Calculated properties

Compound & Space group & Case & Functional & Remark & Surface energy [J/m²] \\
\hline
CsIXe$_{34}$ (11-23) surface & No. 187 & - & r2SCAN+rVV10 & - & 0.09 \\
As$_{2}$Ca$_{4}$O (001) surface & No. 122 & - & r2SCAN+rVV10 & - & 0.82 \\
MnPdGe & P-62m & (11-21) surface & r²SCAN & - & 1.00 \\
Hg$_{11}$Te$_{13}$ (001) surface & No. 111 & - & r2SCAN+rVV10 & perhaps lowered by a distortion & 0.09 \\
GeTc (211) surface & No. 198 & - & r²SCAN & - & 2.09 \\
AcBiO$_{2}$Te (131) surface & No. 63 & - & r2SCAN+rVV10 & - & 0.77 \\
CaYGaGeO6 & Pm & (111) surface & r2SCAN+rVV10 & - & 1.71 \\
AsCs$_{3}$ (11-20) surface & No. 185 & - & r2SCAN+rVV10 & - & 0.23 \\